Simulation summary

At the B2GP-PLYP-D3(BJ)//ωB97X-D3(BJ) level, the dissociative (e,2e) reaction of gas-phase WCl<sub>5</sub>(OH<sub>2</sub>) leading to neutral WCl<sub>4</sub>(OH<sub>2</sub>) and the Cl⁺ ion (remark: not checked against measurements) shows a minimum energy thermochemically required for the reaction at 0 K of 15.68 eV. At the r2SCAN+rVV10 level, the reaction O-H* + Mo(NtBu)2(NMe2)2 → O-Mo(NtBu)2(NMe2)* + HNMe2 (Mo(NtBu)2(NMe2)2 = bis(tert-butylimido)bis(dimethylamido)molybdenum) on methylated amorphous SiO2 (a model of SiOCH), with 2.8 Si-CH3 and 1.4 OH per nm² (1.45 nm² cell) (remark: this method missed its lab check on barriers; one patch of a glass that a learned potential made; the slab may have a lower form) shows an E<sub>a</sub> from the adsorbed state of 0.20 eV and a TS energy relative to separated reactants of -0.87 eV. At the CCSD(T)//ωB97X-D3(BJ) level, gas-phase ligand exchange between SiF<sub>4</sub> and AlH(CH<sub>3</sub>)<sub>2</sub> to form SiHF<sub>3</sub> and Al(CH<sub>3</sub>)<sub>2</sub>F (remark: not checked against measurements) shows a 298 K enthalpy of the transition structure for elementary step 2 of 2 on the singlet PES relative to infinitely separated reactants of -12.9 kJ mol⁻¹. According to r2SCAN+rVV10, Hf<sub>0.5</sub>Zr<sub>0.5</sub>O<sub>2</sub> (polar orthorhombic Pca2₁) doped with Ca on 3.12% of the cation sublattice and charge-balanced by vacancies on 1.56% of O sites ((001)-oriented film at -3% biaxial strain, single Zr<sub>16</sub>Hf<sub>15</sub>CaO<sub>63</sub> special quasirandom structure) has a mean Born effective charge on Ca atoms of 2.57 e, a mean Born effective charge on Hf atoms of 5.22 e, a mean Born effective charge on Zr atoms of 5.31 e and a mean Born effective charge on O atoms of -2.63 e. At the RPBE on r2SCAN+rVV10 geometries level, the Al(111)/wz-GaN(0001)/Al(111) heterostructure under short-circuit conditions (8 cation planes thick, fcc Al strained to fit the film, single domain) (remark: not checked against measurements; an electrode reconstructed; an interface reacted; sensitive to the k-mesh) shows an out-of-plane internal field E<sub>int</sub> in the film (positive if parallel to the polarization) of 0.9 MV/cm. According to DFT-r2SCAN, a-HfO<sub>2</sub>/a-InGaZnO<sub>4</sub> interface with a nearby oxygen vacancy (5.1 Å deep in the a-InGaZnO<sub>4</sub> layer measured from interface 1, bonded to 2 Ga, 1 In and 1 Zn) (remark: one site in one model; one charge is only metastable; the glass itself may hold the carrier; the defect moves or rebonds away from this site; not converged with the cell's size; a lower structure may be missing; the same calculation in HSE06 missed its lab check) has a defect level (+2/0) above E<sub>V</sub> of a-InGaZnO<sub>4</sub> of 2.39 eV. At the optB88-vdW//rev-vdW-DF2 level, the H-transfer step from adsorbed CH<sub>3</sub>CHCHC to the Ni(111) surface, CH<sub>3</sub>CHCHC* → CH<sub>3</sub>CCHC* + H* (remark: not checked against measurements) shows a reaction energy for separately adsorbed reactants and products of 0.10 eV. According to PBE0-D3(BJ), the gas-phase reaction Cu(acnac) → Cu + acnac (acnac: 4-methylamino-3-penten-2-onato) has a R(Cu-N_LG) in the reactant, LG = leaving group of 1.849 Å, a R(Cu-O_LG) in the reactant, LG = leaving group of 1.866 Å, a Wiberg-Mayer bond order to the leaving group (total) of 0.69, a Q<sub>Bader</sub>(L), L = leaving ligand, reactant geometry of -0.63 e and an electronic dissociation energy to frozen fragments of 386 kJ mol⁻¹. At the HSE06-D3(BJ)//r2SCAN+rVV10 level, the etch step *Zr + *OH + HF(g) → *Zr-F + H2O(g) (HF turning OH into H2O) on OH-covered m-ZrO<sub>2</sub>(001) with 7.5 nm⁻² bridge-bonded OH (1.07 nm² slab cell) (remark: not checked against measurements; a better way to the gas may need less) shows an overall barrier including desorption (largest rise from any state to a later one) of 0.54 eV. At the r2SCAN+rVV10 on rev-vdW-DF2 geometries level, an ordered monolayer of the sulfonic acid C8H18O3S (R-SO3H → RSO3* + H*, R = octyl, H* on a surface anion) on clean anatase TiO<sub>2</sub>(101) surface (packing density 5.17 molecules/nm², 2 per supercell) (remark: not checked against measurements) shows a grafting energy per molecule from the vapour onto the ungrafted surface (favourable when negative) of -2.22 eV. At the LAK ΔSCF on r2SCAN geometries level, a Zn atom (neighbours O at 1.94, 1.98, 2.05, 2.16 and 2.41 Å; nearest metal Zn at 2.81 Å) in In-Zn-O in the amorphous phase (In:Zn at. ratio 1:5) (defect-free quenched configuration #2) (remark: not checked against measurements; a learned potential made the glass) shows a core-electron binding energy shift ΔCEBE of Zn 2p from the Zn mean in the defect-free film of 0.16 eV. At the r2SCAN+rVV10 level, AlCl3 adsorbed on fluorinated bixbyite In2O3(111) with 3.4 bridging F per nm² (coverage 0.56 per nm², intact) (remark: a bond of the surface opens) shows a distortion energy of the surface on adsorption of 0.86 eV, an energy cost of distorting the adsorbate from its free geometry to its adsorbed geometry of 0.74 eV, an interaction energy between the deformed adsorbate and the deformed surface of -4.46 eV, a non-local van der Waals contribution to the adsorption energy of -0.35 eV, a change in zero-point vibrational energy on adsorption of 0.04 eV and a highest harmonic vibrational frequency of the adsorbate of 704 cm-1. According to r2SCAN with HSE06 band edges, interstitial Ag in MgO (space group Fm-3m) (remark: a lower state may be missing; less sure for a partly filled d or f shell; an unsure finite-size correction; the host's gap may be too narrow) has an ε(+2/+1) − E<sub>v</sub> of 1.16 eV and an E<sub>c</sub> − ε(+2/+1) of 5.38 eV. At the PBE0-D3(BJ) level, gaseous Ni(allyl)(hfac) (hfac: hexafluoroacetylacetonato) shows a dipole moment μ of 2.65 D, an orbital energy of the HOMO of -7.26 eV, a computed E<sub>gap</sub> (HOMO-LUMO) of 4.75 eV, a ZPE correction to the electronic energy of 365.8 kJ mol⁻¹, a S°_298 of 538 J/(mol K) and a harmonic vibrational frequency of the most intense IR band of 1197 cm-1. At the PBE0-D3(BJ)//ωB97X-D3(BJ) level, dissociative electron attachment to gas-phase CH<sub>2</sub>CN forming CH<sub>2</sub>⁻ and CN (parent molecule: cyanomethyl radical) (remark: not checked against measurements) shows a minimum energy thermochemically required for the reaction at 0 K of 5.59 eV. At the harmonic transition-state theory on rev-vdW-DF2 level, the reaction Al(CH3)3Br* → Al(CH3)2Br* + CH3* on Mo(321) (remark: this method missed its lab check on barriers; the saddle is mainly another motion than the bond's breaking) shows a 200 °C forward rate constant, log10(k/s⁻¹) of 10.6, a 300 °C forward rate constant, log10(k/s⁻¹) of 10.9, a 400 °C forward rate constant, log10(k/s⁻¹) of 11.1 and a log10 of the backward rate constant in site⁻¹ s⁻¹ at 300 °C and unit coverages of -2.1. According to HSE06 (partly with r2SCAN force constants) + T-matrix, S on the O site (S<sub>O</sub>) in rutile GeO<sub>2</sub> (space group P4<sub>2</sub>/mnm) (charge state q = 0) (remark: not checked against measurements) has a resonance frequency for phonon scattering of 3.1 THz. According to r2SCAN+rVV10//rev-vdW-DF2, an adsorbate layer of (CH<sub>3</sub>)<sub>3</sub>CN on Mo<sub>3</sub>Si(110) with Si termination (slab cell with a surface area of 2.03 nm²) (remark: not checked against measurements) has a mean formation energy per adsorbate at 3.4 per nm², referenced to CH<sub>4</sub>(g), NH<sub>3</sub>(g) and H<sub>2</sub>(g) of 2.56 eV and a mean formation energy per adsorbate at 3.9 per nm², referenced to CH<sub>4</sub>(g), NH<sub>3</sub>(g) and H<sub>2</sub>(g) of 2.80 eV. According to r2SCAN+rVV10, polar orthorhombic (Pca21) HfO<sub>2</sub> with Ce on 18.8% of the cation sites (no applied stress, Hf<sub>26</sub>Ce<sub>6</sub>O<sub>64</sub> quasirandom supercell (one configuration), homogeneous reversal via polar-spacer layer interchange) (remark: not checked against measurements; another path to the same state is lower) has a polarisation switching barrier of 75.4 meV per formula unit. According to r2SCAN with spin–orbit coupling, C14 YOs2 (space group P63/mmc) (r2SCAN structure) has a Sharvin conductance per unit area through the (0001) plane of 0.681 ×10¹⁵ S/m², a Sharvin conductance per unit area through the (10-10) plane of 0.465 ×10¹⁵ S/m², a Sharvin conductance per unit area through the (11-20) plane of 0.469 ×10¹⁵ S/m² and a Sharvin conductance per unit area through the (10-11) plane of 0.563 ×10¹⁵ S/m². At the scalar-relativistic r2SCAN level, the isolated neutral Zn–Nb diatomic system (lowest electronic state identified) shows a relative energy E<sub>rel</sub> of the second-lowest vs. the lowest electronic configuration found at 2.4 Å of 0.01 eV and a relative energy E<sub>rel</sub> of the second-lowest vs. the lowest electronic configuration found at 2.6 Å of 0.04 eV. According to scalar-relativistic r2SCAN, the isolated neutral Sn–Xe diatomic system (lowest electronic state identified) has a HOMO energy at 0.35 Å of -2.00 eV, a HOMO energy at 0.4 Å of -2.29 eV, a HOMO energy at 0.45 Å of -5.19 eV, a HOMO energy at 0.5 Å of -6.26 eV, a HOMO energy at 0.6 Å of -4.97 eV and a HOMO energy at 0.7 Å of -3.75 eV. At the DFT-HSE06 level, the H-O pair (H<sub>i</sub>–O<sub>i</sub>) in InGaZnO<sub>4</sub> (space group P2/m) (Ga and Zn ordered in rows, charge 0, spin 1/2, about C1 symmetry, nucleus: Zn with 5 O at 1.96 to 2.05 Å, 2.05 Å from the atom with the most spin) (remark: this charge is never the stable one; the isotropic part lacks core polarization) shows a principal component of A(⁶⁷Zn) with the smallest absolute value of -17.6 MHz, a ⁶⁷Zn HFC tensor eigenvalue of intermediate magnitude of -19.8 MHz and a principal component of A(⁶⁷Zn) with the largest absolute value of -21.2 MHz. At the rev-vdW-DF2 level, RuCpEt(CO)2 adsorbed on bare Cu(111) (molecularly adsorbed at 1.14 per nm²) (remark: the same calculation in r2SCAN+rVV10 missed its lab check) shows a binding energy to the surface (negative if bound) of -0.65 eV. According to ωB97X-D3(BJ), gaseous RuCpCl(CO)2⁺ (doublet, cation of: dicarbonylchloro(cyclopentadienyl)ruthenium) has a spin population (Hirshfeld) of the chlorine atom of 0.31 and a Hirshfeld spin population on each CO ligand of 0.02. According to ωB97M-V//r2SCAN+rVV10, the reaction N-H* + HfCpCl3 → N-HfCl3* + CpH (HfCpCl3 = trichloro(cyclopentadienyl)hafnium) on amorphous Si<sub>3</sub>N<sub>4</sub> surface with 4.3 NH<sub>2</sub> nm⁻² and 4.3 NH nm⁻² (in-plane cell area 1.16 nm²) (remark: not checked against measurements; its edge-sharing tetrahedra may be unusually reactive; one patch of a glass that a learned potential made; the slab has a lower form) has a reaction energy with the products still adsorbed, referenced to the separated reactants of -0.95 eV, a reaction energy to the fully separated products, referenced to the separated reactants of -0.41 eV and an energy required to desorb the gaseous product of 0.53 eV. According to DFT-r2SCAN, a free-standing 0.67 nm thick (111) film of Ir (space group Fm-3m) (slab of 3 atomic layers, ordered H adlayer (7.8 atoms/nm²) on the top surface) (remark: not checked against measurements) has a hydrogen adsorption energy ΔE<sub>ads</sub> per adatom (referenced to ½ H<sub>2</sub>, negative if favorable, without zero-point correction) of -0.55 eV. At the r2SCAN+rVV10 level, the reaction H* + H* → H2(g) (recombinative desorption) at the two atoms of one dimer (Si-H and Si-H) on otherwise clean Si(001)-2x1 strained in plane by −1.5% (in-plane supercell area 2.29 nm²) (remark: not checked against measurements) shows a ΔE<sub>rxn</sub> (separated products) of 2.06 eV, a ΔE<sub>rxn</sub> (adsorbed products, before desorption) of 1.99 eV and an energy of desorption of the gaseous product of 0.07 eV. According to harmonic transition-state theory on rev-vdW-DF2, CHCHCHCCH dissociation into CHCHCH and CHC on the Si-terminated (011) surface of MnP-type RhSi (lattice axes b < a < c) (remark: this method missed its lab check on barriers) has a 200 °C forward rate constant, log10(k/s⁻¹) of -0.4, a 300 °C forward rate constant, log10(k/s⁻¹) of 2.1, a 400 °C forward rate constant, log10(k/s⁻¹) of 3.8 and a log10 of the backward rate constant in site⁻¹ s⁻¹ at 300 °C and unit coverages of 3.2. According to DFT-PBEsol, Ru on the Ti site (Ru<sub>Ti</sub>) in rock-salt TiC (remark: not checked against measurements) has a ΔE<sub>f</sub> at a hydrostatic volume change ΔV/V<sub>0</sub> = -1.5% of -32 meV, a ΔE<sub>f</sub> at a hydrostatic volume change ΔV/V<sub>0</sub> = +1.5% of 33 meV, a formation energy shift under -2% in-plane biaxial strain on (001) of -83 meV, a formation energy shift under +2% in-plane biaxial strain on (001) of 56 meV, a change in defect formation energy at -1% strain under uniaxial stress along [100] of -16 meV and a change in defect formation energy at +1% strain under uniaxial stress along [100] of 11 meV. At the scalar-relativistic r2SCAN level, an isolated pair of neutral K and Nb atoms (lowest electronic state found, spin-unrestricted) shows a number of spin-up minus spin-down electrons with the atoms 1.3 Å apart of 4, a number of spin-up minus spin-down electrons with the atoms 1.4 Å apart of 4, a number of spin-up minus spin-down electrons with the atoms 1.5 Å apart of 4, a number of spin-up minus spin-down electrons with the atoms 1.6 Å apart of 4, a number of spin-up minus spin-down electrons with the atoms 1.8 Å apart of 4 and a number of spin-up minus spin-down electrons with the atoms 2 Å apart of 6. At the LAK level, orthorhombic WP (crystal structure from r2SCAN, cell edges b, a, c in order of increasing length) shows a Sharvin conductance per unit area through the (111) plane of 0.428 ×10¹⁵ S/m².